First-principles data

[HSE06+D3(BJ)//r²SCAN+rVV10] 6-atom Sn cluster on the β-Si3N4(10-10) surface with NH2 and NH groups at 4.5 and 4.5 per nm², respectively, unreacted on the surface (remark: the same calculation in r2SCAN+rVV10 missed its lab check; the flat form isn't level): E_upright/heaped − E_flat = -1.31 eV
[r²SCAN+rVV10] Nb_5 cluster on the bare (0001) surface of θ-TaN with Ta as the outermost layer, unreacted on the surface (remark: this method missed its lab check; the program warned about an electronic state; the slab's magnetism may be an artefact): E_upright/heaped − E_flat = 1.49 eV